1. BaSrBi₂S₅ [Cm, monoclinic], +2.4% shear, axes [100] and [010]: DD-r²SCANH computed VBM–CBM gap 2.18 eV
2. ScInSe₃ [P2₁/m, monoclinic]: DFT (PBEsol) calculated density 4.939 g/cc, average nearest-neighbor distance ⟨d_NN⟩ 2.579 Å, length of lattice vector a 6.779 Å, b 3.973 Å, cell length c 10.35 Å, lattice parameter β (conventional cell) 106.9 deg
3. K₂HgSiSe₄ [I4̄2m, tetragonal]: PET-MAD-S 1.6 (machine-learned potential) bulk modulus 23 GPa
4. MgCdPbZnSe₄ [I4̄, tetragonal], uniaxial [110] strain of +2%, laterally clamped: vdW-DF2 total energy per atom referenced to zero strain 1.728 meV atom⁻¹, uniaxial tensile stress (negative in compression) 0.941 GPa
5. NbCo₂Ti [Fm3̄m, cubic]: SevenNet-0 (machine-learned potential) mean atomic volume 13.9 Å^3/atom
6. Ti2NbMoSi4 [Pmm2]: PET-OMat-S (machine-learned potential) mean atomic volume 15.3 Å^3/atom
7. TaWNbRu [F4̄3m, cubic]: DFT (PBEsol) bulk modulus 265 GPa
8. Ga₂CO [P4̄m2, tetragonal]: PET-OMat-S (machine-learned potential) C44 106.4 GPa, Poisson's ratio ν_H in the Hill approximation 0.240, polycrystalline P-wave velocity 6.619 km/s, transverse acoustic velocity v_T in polycrystalline form 3.873 km/s, Debye temperature derived from elastic moduli 550.3 K
9. AuPO₄ [I4̄, tetragonal]: r2SCAN meta-GGA mean atomic volume 12.5 Å^3/atom
10. LuNbAl₄ [F4̄3m, cubic]: PBEsol+DMFT largest persistent d-electron local moment in the paramagnet 0.087 μB, instantaneous d-shell moment (maximum over sites) 1.749 μB, quasiparticle mass enhancement 1.085
11. Cl [Cmce, orthorhombic]: HISS computed minimum direct energy gap 5.180 eV
12. SiGe₇ [P4̄m2, tetragonal], uniaxial strain ∥ [110]: -1%: DFT (PBEsol) (remark: doubtful: the gap is so narrow that the bands may be crossed or inverted) computed minimum direct energy gap 0.296 eV